First-principles data

a Si vacancy with added H near the interface of SiO2 on the polar faces of 4H-SiC, 0.7 Å into the 4H-SiC from interface 1, the Si face, (0001), of 4H-SiC against SiO2 by HISS (remark: one site in one model; a metastable level in HSE06; the passivant doesn't stay bonded at the defect; the defect moves or rebonds away from this site; includes a wider rearrangement of the stack; its depth differs with its charge; the same calculation in HSE06 missed its lab check) => +3/+2 trap level above the valence band edge of 4H-SiC 1.31 eV